[optB88-vdW//rev-vdW-DF2] the reaction Al(CH3)2* → Al(CH3)* + CH3* on Al/Rh-terminated RhAl(110) precovered with 8.9 C per nm², 1.01 nm² cell (remark: this method puts whole depositions too far uphill; the surface itself rearranges; the layer rearranges into a lower form than its reference; the layer has a lower arrangement that the search missed; may include a further rebuilding of the surface; the layer is metastable): ΔrE for separately adsorbed species = -0.53 eV
[DFT-r2SCAN] a-InGaO (In:Ga = 1:1), O atom (bonded to 3 In; 2.81 Å from the defect) at interstitial H (charge +1; as a hydroxyl; nearest metals Ga at 2.5 Å, In at 2.7 Å, In at 2.7 Å, Ga at 2.8 Å and In at 3.1 Å) (remark: not checked against measurements; a learned potential made the glass; without the cell's charged background, about 0.2 eV higher per unit of positive charge; with the core hole its sign may differ): initial-state ΔBE(O 1s) vs. the O mean in the defect-free film = -0.31 eV, defect-induced initial-state shift in the O 1s binding energy of the same atom = -0.03 eV
[HSE06 ΔSCF on r2SCAN geometries] a-GaZnO (Ga:Zn = 2:1), O atom (neighbours Ga at 1.86 Å (which has 4 O), Ga at 1.89 Å (4 O), Ga at 1.90 Å (4 O)), non-defective cell, melt-quench realization 8 (remark: not checked against measurements; a learned potential made the glass): ΔBE(O 1s) relative to the O mean in the defect-free film = 0.52 eV
[r2SCAN on r2SCAN+rVV10 geometries] α-cristobalite SiO2(101) with 4.9 single silanols per nm², O atom (in C3H8O3V; bonded to C and V) of the adsorbed product of the step O-VO(OiPr)2* + H2O → O-VO(OH)(OiPr)* + iPrOH (earlier: VO(OiPr)3 binds at O-H and loses OiPr as iPrOH), coverage 0.61 per nm² (remark: the product may have lower forms): Bader charge on O in the ground state = -1.01 e, Bader charge of O with the core hole (hole charge included) = -0.63 e, adsorbate Bader electron gain in the core-hole state (overstates charge transfer) = 0.20
[ωB97M-V/SMD//B3LYP-D4] second intermediate formed when H3PO4 with H3O⁺ cleaves the Si–N bond of the silicon nitride cluster model Si(NH2)2(OH)–NH2 in water, 3 further explicit waters, etchant at 1 mol/L, its parts already together, associative path; at this point: adduct: Wiberg bond index of the Si–N bond to the leaving group = 0.48, IAO partial charge of the central Si = 1.84 e, q_IAO(leaving N) = -0.77 e
[transition-state theory on r2SCAN+rVV10] Ru(10-10) with 1.1 O per nm² on its terrace, etch step *RuO3 + *O → RuO4(g) (the Ru is an adatom, and takes O from the terrace), 0.92 nm² cell (remark: not checked against measurements; a higher saddle may lie on the way; r2SCAN+rVV10's magnetism here may be an artefact; the products lie above the transition state; the saddle may be that of another motion): log10 k for crossing the barrier at 25 °C (k in s⁻¹) = 1.4, log10 k for crossing the barrier at 250 °C (k in s⁻¹) = 6.3, log10 k for crossing the barrier at 600 °C (k in s⁻¹) = 8.9
[DD-r2SCAN] wurtzite AlN (P63mc), Hf on Al's site next to Sc on Al's site, in its lowest form at each charge (remark: its two charges lie on unlike sites or axes; not checked against measurements): (0/-1) thermodynamic transition level above the valence band edge = 5.73 eV, d(ET − EV)/dp, 0/-1 level = 3 meV/GPa, d[EC − ε(0/-1)]/dP = 41 meV/GPa
[r2SCAN on HSE06 geometries] wurtzite gallium(III) nitride (P63mc), defect pair of substitutional Li on the Ga site and substitutional Si on the Ga site, charge +1, spin 1, about C1 symmetry, nucleus: Si with 4 N at 1.73 to 1.80 Å, part of the defect, 3.87 Å from the atom with the most spin (remark: the isotropic part lacks core polarization): Fermi-contact hyperfine coupling a for silicon-29 = 1.37 MHz, axial spin-dipolar term b of the ²⁹Si A-tensor (A∥ = a_iso + 2b) = -0.16 MHz
[DFT-r2SCAN] C occupying Si sites at the coincidence-lattice interface of tetragonal MoSi2(110) against N-terminated TiN(111), solute coverage 1 atom per 0.71 nm², 4:9 coincidence cell, 0.1° rotation, TiN strained 0.9% and 0.6% (remark: this method missed its lab check; an idealized interface, with no sites tried inside the TiN; the fracture surfaces are metastable): effect of solute on work of separation, per solute atom, Rice-Wang (positive = cohesion-enhancing, negative = embrittling), MoSi2-side fracture surface carrying the solute = -0.66 eV, areal change in work of separation caused by the solute (negative if embrittling), solute on the MoSi2 fracture surface = -0.15 J/m2
[harmonic transition-state theory on r2SCAN+rVV10//rev-vdW-DF2] the reaction Al(C2H5)3F* → Al(C2H5)2F* + C2H5* on Al/Ru-terminated RuAl(110) (remark: the same calculation in rev-vdW-DF2 missed its lab check on barriers; a bond is so stretched that an adsorbate may be little more than its pieces; the slab's lower magnetic state isn't used): 200 °C forward rate constant, log10(k/s⁻¹) = 12.5, 300 °C forward rate constant, log10(k/s⁻¹) = 12.6, 400 °C forward rate constant, log10(k/s⁻¹) = 12.6
[DD-PBE0 on HSE06 geometries] monoclinic hafnia, defect pair of substitutional F on the O site and substitutional Lu on the Hf site, charge +1, spin 1/2, on the O site with 3 Hf at a mean 2.08 Å, about C1 symmetry, nucleus: F with 2 Hf at 2.11 to 2.27 Å and 1 Lu at 2.22 Å, part of the defect, 2.8 Å from the atom with the most spin: isotropic ¹⁹F hyperfine coupling constant = 0.04 MHz, axial component b of the fluorine-19 hyperfine interaction (A∥ = a_iso + 2b) = 4.55 MHz, integrated spin magnetization in the atom's Voronoi volume = 0.001 electrons
[transition-state theory on HSE06-D3(BJ)//r2SCAN+rVV10] α-Al2O3(0001) bearing 15.3 bridging OH per nm² (hydroxylated), reaction O-H* + B(OEt)3 → O-B(OEt)2* + EtOH (first ligand exchange), 1.37 nm² surface cell (remark: r2SCAN+rVV10 missed its lab check on barriers; the products lie above the transition state): base-10 logarithm of the forward reaction rate constant (s⁻¹) from the adsorbed complex at 100 °C = 6.7, base-10 logarithm of the forward reaction rate constant (s⁻¹) from the adsorbed complex at 200 °C = 7.9, base-10 logarithm of the forward reaction rate constant (s⁻¹) from the adsorbed complex at 300 °C = 8.7, base-10 logarithm of the forward reaction rate constant (s⁻¹) from the adsorbed complex at 400 °C = 9.3
[DFT-HSE06] 4H-SiC (P63mc), vanadium (V, which isn't a vacancy) on Si's site next to a vacancy of C, 4H polytype, charge 0, spin 1/2, on the hexagonal site of C and the hexagonal site of Si, about Cs symmetry, nucleus: Si with 4 C at 1.87 to 1.89 Å, 5.17 Å from the atom with the most spin, mean of 2 alike (remark: the isotropic part lacks core polarization): ²⁹Si HFC Axx (principal value of smallest magnitude) = 15.3 MHz, ²⁹Si principal hyperfine coupling constant (intermediate in magnitude) = 15.7 MHz, largest-magnitude principal component of A(²⁹Si) = 19.7 MHz
[r2SCAN+rVV10] β-Si3N4(0001) with mixed NH2 (6.0 per nm²) and NH (6.0 per nm²) termination, reaction N-SiH2Cl* + NH3 + NH3 → N-SiH2(NH2)* + NH3·HCl (co-reactant's ligand exchange; following N-H* + SiH2Cl2 → N-SiH2Cl* + HCl; the grafted Si is bonded to one NH of the surface), surface cell area 1.50 nm² (remark: this method missed its lab check on barriers): activation energy from the adsorbed state = 0.34 eV, apparent barrier referenced to separated reactants = -0.32 eV, Eb,rev referenced to the adsorbed products = 0.31 eV
[DD-PBE0 on r2SCAN geometries] Rh interstitial in a-Ta3N5, EF − E_VBM = Eg/2 (remark: not checked against measurements; a learned potential made the glass): preferred charge state = 3 e
[ωB97M-V//r2SCAN+rVV10] GaAs(110) with OH singly bound to each top Ga and H singly bound to each top As, etch step *Ga + *OH + HF(g) + NH3(g) → *Ga-F + H2O(g) + NH3(g) (HF turning OH into H2O, with NH3 as the proton's relay), surface unit cell of 1.35 nm² (remark: not checked against measurements; the surface is metastable, as it has a lower form): co-adsorption energy of both molecules before reaction (negative if bound) = -1.18 eV, ΔE (separated reactants → separated products) = -0.38 eV, ΔE_rxn (separated reactants → adsorbed products, before desorption) = -1.51 eV, energy to desorb both gaseous products = 1.14 eV
[G0W0@ωB97X-D3(BJ)//ωB97X-D3(BJ)] gaseous SiF2(NEtMe), name: (ethylmethylamido)difluorosilicon (remark: not checked against measurements): electron binding energy of occupied level 19, numbered downward from the highest with degenerate levels taken together = 20.4 eV, electron binding energy of occupied level 20, numbered downward from the highest with degenerate levels taken together = 22.5 eV, electron binding energy of occupied level 21, numbered downward from the highest with degenerate levels taken together = 24.4 eV, electron binding energy of occupied level 22, numbered downward from the highest with degenerate levels taken together = 28.4 eV, electron binding energy of occupied level 23, numbered downward from the highest with degenerate levels taken together = 37.1 eV
[HSE06 on r2SCAN+rVV10 geometries] zinc-blende-type GaN alloyed with Mg and Mo at cation fractions of 25% and 8.33%, respectively, no applied stress, one SQS realization with cell contents Ga32Mg12Mo4N48 (remark: not checked against measurements): ΔE relative to wurtzite = -13.1 meV per formula unit
[PBEsol ΔSCF on r2SCAN+rVV10 geometries] clean hexagonal La2O3(0001), surface O atom (bonded to 3 La, and to Si of the adsorbate; 0.6 Å above the adsorbate-free surface's top heavy atom) beside reacted SiHCl3 (split into Cl2HSi (on La and O) and Cl (on La)), surface coverage 0.83 nm⁻² (remark: its lab check passed, but had no case like this; the substrate's O line converged slowly; other products may be lower; a little less sure, as it converged slowly): binding energy offset of the oxygen 1s photoemission peak from the substrate's own peak = 2.39 eV
[rev-vdW-DF2] the reaction CHCHCHCHCH* + O* → CHCHCCHCH* + OH* on Ir(100) (remark: not checked against measurements): ΔrE for separately adsorbed species = -0.88 eV
[HSE06 on r2SCAN geometries] a-In–Ga–Zn–O with cation ratio In:Ga:Zn = 2:3:1, H atom (neighbours In at 1.80 Å (which has 5 O), Zn at 1.85 Å (4 O); nearest O at 2.54 and 2.57 Å) at interstitial H (charge -1; as H on metal; nearest metals In at 1.8 Å, Zn at 1.9 Å, Ga at 2.3 Å, In at 2.6 Å and In at 3.5 Å) (remark: such values missed their lab check, which had only other elements; a learned potential made the glass; usually not the lowest form at this charge; includes a lasting rearrangement of the glass): ²H quadrupolar coupling constant (C_Q) = 0.042 MHz, EFG tensor asymmetry = 0.71
[HSE06-D3(BJ)//r2SCAN+rVV10] fluorinated monoclinic HfO2(-111), with 18.3 F per nm², reaction Hf* + 4 F* + 3 H2(g) → Hf vacancy + HfH3F(g) + 3 HF(g) at a top Hf atom (originally bonded to 6 F; already out on the surface, 6.3 Å from its lattice site), in a rebuilt form of the surface, 1.31 nm² cell (remark: r2SCAN+rVV10 missed its lab check on which materials etch; the surface has many rebuilt forms, and lower ones may exist; the surface is metastable, as it has a lower form): overall reaction energy per atom removed = 8.85 eV
[LC-ωPBE-D3(BJ)/SMD//B3LYP-D4] cleavage of the Si–Si bond in the Si cluster model SiH2(SiH3)-SiH3 by aqueous F⁻, plus 2 explicit H2O, etchant conc. 1 M, proceeding associatively (remark: this method missed its lab check; no saddle was found, so a constrained structure stands in for it): ΔG‡ of TS2 (Si–Si scission, 25 °C) measured from the separated reactants = 106.6 kJ mol⁻¹
[rev-vdW-DF2] adsorbed NH2NH on Mo(110) with preadsorbed CO at 12.5 per nm², 1.12 nm² surface supercell: adsorbate net charge from Bader charge analysis = -0.29 e, ΔΦ_ads = -0.06 eV, harmonic ν_max of the adsorbate = 3323 cm⁻¹
[HSE06-D3(BJ)//r2SCAN+rVV10] bare (100)-oriented MgO substrate, etch step NF3(g) → F (on 1 Mg) + NF2 (on 3 Mg and 1 O), with the surface's O-Mg and Mg-O parted (NF3 breaking its N-F bond), 1.41 nm² supercell (remark: not checked against measurements): activation energy from the adsorbed state = 1.53 eV, ΔE‡ measured from the separated reactants = 1.24 eV, reverse barrier = 1.85 eV, overall energy barrier (largest rise from any state to a later one) = 1.53 eV
[PBEsol ΔSCF on r2SCAN+rVV10 geometries] buckled-dimer Si0.5Ge0.5(100)p(2×2) surface without adsorbates, Si atom (bonded to 3 C and N) of intact adsorbed SiMe3(NMe2), surface coverage 0.82 nm⁻² (remark: not checked against measurements; one random arrangement of the alloy): Si 2p3/2 binding energy shift with respect to Si bound to one N and 3 C in gaseous (dimethylamino)trimethylsilane = 0.63 eV
[RPBE on r2SCAN geometries] Ti2CN (I41/amd), Ir interstitial, ordered alloy (remark: not checked against measurements): solution energy of Ir relative to bulk Ir = 9.03 eV
[HISS] ZB indium(III) phosphide, substitutional Bi on the In site, spin magnetic moments of 0 and 1 μB in charge states +2 and +1, respectively: configuration-coordinate difference ΔQ between the q = +2 and q = +1 equilibrium geometries = 1.66 amu^½ Å, maximum ionic displacement between the +2 and +1 charge states = 0.09 angstrom
[DFT-HSE06] interstitial H near the interface of orthorhombic HfO2(100) on amorphous Al2O3, 3.5 Å into the amorphous Al2O3 from interface 1, bonded to 1 O at charge +1, bonded to 2 Al at charge -1, Fermi level at the VBM of orthorhombic HfO2, against H2 molecules (remark: one site in one model; its depth differs with its charge; not checked against measurements): defect formation energy in charge state +1 = -3.22 eV
[HSE06 ΔSCF on r2SCAN geometries] a-InGaO (In:Ga = 1:5), Ga atom (neighbours O at 1.93, 1.93, 1.95, 1.97 and 2.25 Å; H at 1.89 Å; nearest metal Ga at 2.97 Å; 1.89 Å from the defect) at interstitial H (charge -1; as H on metal; nearest metals Ga at 1.9 Å, In at 1.9 Å, Ga at 3.0 Å, Ga at 3.2 Å and Ga at 3.5 Å) (remark: not checked against measurements; a learned potential made the glass; usually not the lowest form at this charge; without the cell's charged background, about 0.2 eV higher per unit of positive charge): ΔBE(Ga 2p) relative to the Ga mean in the defect-free film = 0.05 eV
[r2SCAN+rVV10] LaF3(0001) slab, ligand transfer F* + CCl4 → Cl* + CFCl3, which hands Cl to a top La atom (originally bonded to 9 F), surface unit cell of 1.33 nm² (remark: other bonds change too): equilibrium length of the newly formed Cl-La bond in the optimized product structure = 3.11 angstrom
[DFT-r2SCAN] GaN (space group P63mc) doped with 1.2×10²¹ cm⁻³ Sb (2.78% of the N sublattice), periodic dopants in charge state q = 0, undoped lattice parameters from r2SCAN, w/o SOC (remark: not checked against measurements): calculated second in-gap impurity band from the bottom, centroid E − E_VBM = 1.09 eV, calculated bottom of the second-lowest impurity band in the gap above the valence band edge = 0.96 eV, calculated top of the second-lowest impurity-state band lying in the gap relative to the valence band maximum = 1.29 eV, band filling of the second-lowest impurity band inside the gap = 100 %, Sb weight of the second-lowest in-gap impurity band = 37 %, localization on the atoms neighbouring Sb of the second-lowest in-gap impurity band = 17 %